Calculated properties

1. a-Si₃N₄ surface bearing 4.3 NH₂ groups and 4.3 NH groups per nm², reaction NH2* + Hhfac → hfac* + NH3 (Hhfac = hexafluoroacetylacetone (enol)), in-plane cell area 1.16 nm², pressure of the gas 10 Pa: transition-state theory on optB88-vdW//r2SCAN+rVV10 (remark: r2SCAN+rVV10 missed its lab check on sticking probabilities; a lower path may exist; its edge-sharing tetrahedra may be unusually reactive; one patch of a glass that a learned potential made; the slab has a lower form) log10 of the net rate per site in s⁻¹, ignoring competing reactions (150 °C) -0.2, log10 of the net rate per site in s⁻¹, ignoring competing reactions (250 °C) -0.4, log10 of the net rate per site in s⁻¹, ignoring competing reactions (350 °C) -0.6, log10 of the net rate per site in s⁻¹, ignoring competing reactions (450 °C) -0.6
2. addition WOCl₄(g) + BH₃(g) → WH(BH₂O)Cl₄(g): PW6B95-D3(BJ)//ωB97X-D3(BJ) (remark: not checked against measurements) transition-state enthalpy at 298 K (relative to the separated reactants, singlet path, step 2 of 2) -22.0 kJ/mol
3. Al(CH3)Cl2 adsorbed on Al/Rh-terminated RhAl(110): rev-vdW-DF2 (remark: this method missed its lab check on binding energies; some starts fell apart, so it may be short-lived) harmonic free energy of adsorption at 10 Pa (200 °C) -0.54 eV, harmonic free energy of adsorption at 10 Pa (300 °C) -0.29 eV, harmonic free energy of adsorption at 10 Pa (400 °C) -0.03 eV
4. clean TiN(100), reaction RuO4 → RuO3* + O* at a full inhibitor layer of trichloro(propyl)silane (bound by Si(nPr)Cl3 → SiC3H7Cl2* + Cl*; 1.7 per nm²), 1.78 nm² surface unit cell: optB88-vdW//r2SCAN+rVV10 (remark: not checked against measurements; its electronic state is in doubt) transition-state energy (relative to the separated reactants) -3.91 eV, activation barrier (from the adsorbed state) 1.57 eV, shift of the transition-state energy by the inhibitor (inhibited less uninhibited surface, each at its best site) 2.16 eV, reaction energy (from the separated reactants to the adsorbed products) -4.25 eV
5. the aqueous conversion of [Cu(SO4)(H2O)3]⁻ (roughly tetrahedral, singlet, ligand bound by 1 sulfuryl O) to [Cu(SO4)(H2O)]⁻ (linear, singlet, ligand bound by 1 sulfuryl O), balanced by liquid water; ligand, in any protonation state: sulfate: r2SCAN-D4/SMD//B3LYP-D4 with no outer waters (remark: not checked against measurements) standard Gibbs energy change at 25 °C 1.0 kJ/mol
6. HCl adsorbed on GaN(0001), with H on three in four of the top Ga atoms, coverage 0.95 per nm², reacted: split into Cl (on Ga) and H2 (with H from the surface, unbound), 1 Cl-H bond opened: r2SCAN+rVV10 (remark: not checked against measurements; the slab has an unscreened polarization field; other products may be lower) reactive adsorption energy from the gas (negative if exothermic) -1.46 eV
7. gaseous S2F2⁻, doublet, anion of: disulfur difluoride: ωB97X-D3(BJ) least positive Hirshfeld charge on one F atom -0.53 e, most positive Hirshfeld charge on one F atom -0.26 e, least positive Hirshfeld charge on one S atom -0.15 e, most positive Hirshfeld charge on one S atom -0.07 e, lowest Hirshfeld spin population on one F atom 0.02, highest Hirshfeld spin population on one F atom 0.15
8. otherwise H-covered Si(110), reaction Si2H5* + H* → SiH2* + SiH4(g) (elimination from an adsorbed fragment; the group's SiH3 leaves with the other site's H, and its Si atom bonds to that site) at two bonded surface atoms (Si-Si2H5 and Si-H), 1.25 nm² cell: transition-state theory on HSE06-D3(BJ)//r2SCAN+rVV10 (remark: not checked against measurements; a lower path may exist) log10 of the rate constant of crossing the barrier in s⁻¹ (400 °C) -8.0, log10 of the rate constant of crossing the barrier in s⁻¹ (600 °C) -3.2, log10 of the rate constant of crossing the barrier in s⁻¹ (800 °C) -0.1, log10 of the rate constant of crossing the barrier in s⁻¹ (1000 °C) 1.9
9. amorphous In-Ga-Zn oxide (In:Ga:Zn = 1:3:6), O atom (neighbours Ga at 1.83 Å (which has 4 O), Zn at 1.95 Å (4 O), Zn at 1.95 Å (4 O)), defect-free, quenched sample 3, 1 eV broadening, energy scale calibrated to ZnO's measured peak: r2SCAN with a full core hole (remark: not checked against measurements; a learned potential made the glass) peak cross-section of the O K-edge absorption (1st of 3 peaks) 0.99 Mb, peak cross-section of the O K-edge absorption (2nd of 3 peaks) 1.06 Mb, peak cross-section of the O K-edge absorption (3rd of 3 peaks) 0.48 Mb
10. amorphous HfO2 with 6.7 OH per nm², reaction [C4H9S]* + Hf(NMe2)4 → NMe2* + [C4H9S]Hf(NMe2)3 (Hf(NMe2)4 = tetrakis(dimethylamido)hafnium) at a full inhibitor layer of butanethiol (bound by BuSH + OH* → C4H9S* + H2O; 3.3 per nm²), 1.19 nm² cell, gas at 10 Pa: transition-state theory on r2SCAN+rVV10 (remark: not checked against measurements; from a constrained structure, not a true saddle; one patch of a glass that a learned potential made; with estimated vibrations) log10 of the net rate per site in s⁻¹, ignoring competing reactions (150 °C) -10.7, log10 of the net rate per site in s⁻¹, ignoring competing reactions (250 °C) -10.1, log10 of the net rate per site in s⁻¹, ignoring competing reactions (350 °C) -9.7
11. antipolar Pbca-ZrO₂ with 6.25% of the host cations replaced by calcium and 3.12% of the oxygen sites left vacant to compensate, fully relaxed Zr₃₀Ca₂O₆₂ supercell, one special quasi-random structure: LDA (remark: not checked against measurements) shortest edge of the pseudocubic cell 4.987 Å, middle edge of the pseudocubic cell 5.070 Å, longest edge of the pseudocubic cell 5.223 Å
12. dissociation of adsorbed CHCHCCHO into adsorbed CHCHCCO and H on Ru(101̄5): RPBE//rev-vdW-DF2 (remark: not checked against measurements) reaction energy (each species adsorbed separately) -0.09 eV
13. gas-phase dissociation InH3(NCMe) → InH3 + MeCN, NCMe: acetonitrile: r2SCAN-D4//ωB97X-D3(BJ) (remark: not checked against measurements) bond dissociation energy at 0 K 0.57 eV
14. w-ZnO, (0001) epitaxial film, in-plane biaxial strain 0%: r2SCAN (remark: not checked against measurements) electromechanical coupling kt² 7.8 %
15. amorphous InGaZnO₄, Ga atom (bonded to 4 O; 3.31 Å from the defect) at interstitial H (charge +1; as a hydroxyl; nearest metals Zn at 2.3 Å, Zn at 2.3 Å, Zn at 2.6 Å, Zn at 2.6 Å and In at 2.8 Å): HSE06 on r2SCAN geometries (remark: such values missed their lab check; a learned potential made the glass; the sign means little, as η is near 1) quadrupole coupling C_Q of ⁷¹Ga -15.0 MHz
16. O vacancy with added NH near the interface of amorphous Al2O3 on bixbyite In2O3(001), d_int = 0.1 Å (in a-Al₂O₃, from interface #1): TASK (remark: one site in one model; the same calculation in HSE06 missed its lab check) transition level above valence band of bixbyite In2O3 (+1/0) 0.40 eV
17. gas-phase reaction MoO2(iPr-amd)2 + NH3 → MoO2(NH2)(iPr-amd) + HiPr-amd, iPr-amd: N,N'-diisopropylacetamidinato: transition-state theory on ωB97M-V//PBE0-D3(BJ) (remark: not checked against measurements; the barrier from the reactants' complex may be much higher) log10 of the rate per molecule in s⁻¹ under 100 Pa of the co-reactant (200 °C) -7.3, log10 of the rate per molecule in s⁻¹ under 100 Pa of the co-reactant (300 °C) -5.8, log10 of the rate per molecule in s⁻¹ under 100 Pa of the co-reactant (400 °C) -4.7
18. aqueous Ge-H bond oxidation with AcOOH as the oxidant in the GeH(SiH₃)(OH)-H cluster used to model SiGe, 3 extra explicit waters, c(etchant) = 1 mol/L, oxidation in one step: ωB97M-V/SMD//B3LYP-D4 (remark: this method missed its lab check; probably too high, as this functional overestimates saddles with a long O-O bond) Gibbs energy of the transition state relative to the separated reactants (Ge-O forms, H-O forms, Ge-H breaks and O-O breaks, 25 °C) 124.1 kJ/mol
19. In₂Zr in I4₁/amd, tetragonal, r²SCAN geometry: HSE06 + Boltzmann transport with a constant mean free path (remark: the same calculation in r2SCAN missed its lab check) apparent carrier density from the size of the mean Hall coefficient at 295 K 2.56 ×10²² cm⁻³, Hall mobility at 295 K per nm of mean free path 0.975 cm²/(V s)
20. Mo in Im-3m, Au on Mo's site next to a vacancy of Mo, in the lowest form on its migration path: PBEsol (remark: this method missed its lab check) lowest principal value of the elastic dipole (positive if it expands the crystal) -11.9 eV, middle principal value of the elastic dipole (positive if it expands the crystal) -7.7 eV, highest principal value of the elastic dipole (positive if it expands the crystal) -7.7 eV
21. amorphous In-Ga-Zn oxide (In:Ga:Zn = 3:1:2), O atom (bonded to 3 In and 1 Zn; 3.23 Å from the defect) at interstitial H (charge -1; as H on metal; nearest metals Zn at 1.7 Å, In at 1.9 Å, In at 2.8 Å, Zn at 3.0 Å and Zn at 3.2 Å): LAK on r2SCAN geometries (remark: such values missed their lab check; a learned potential made the glass; usually not the lowest form at this charge; includes a lasting rearrangement of the glass) quadrupole coupling C_Q of ¹⁷O 1.25 MHz
22. individual Al adatom on a bare (100)-oriented cubic TaN substrate with structural distortion: r2SCAN+rVV10 (remark: this method missed its lab check on barriers; the slab's magnetism may be an artefact; a soft, vacancy-free slab, unlike the real crystal) hopping diffusion barrier in the easiest direction 0.808 eV, hopping diffusion barrier in the second easiest direction 0.818 eV
23. gas-phase dissociative ionization e⁻ + Ru(PhEt)(cod) → Ru(PhEt)⁺ + cod + 2 e⁻, PhEt: ethylbenzene, cod: 1,5-cyclooctadiene: B2GP-PLYP-D3(BJ)//ωB97X-D3(BJ) (remark: not checked against measurements) thermochemical threshold energy at 0 K 10.42 eV
24. gaseous trimethylgallium (GaMe3), C atom (bonded to 3 H and Ga; one of 3 alike), isolated molecular species: r2SCAN on r2SCAN+rVV10 geometries Bader charge of C (ground state) -0.43 e, Bader charge of C (with the core hole, counting its charge) -1.20 e